{"formula": "SnGa2CaO6", "sg": "R-3", "xc": "DFT (r2SCAN)", "remark": "doubtful", "hole effective mass mh* harmonically averaged over directions [m₀]": 1.857}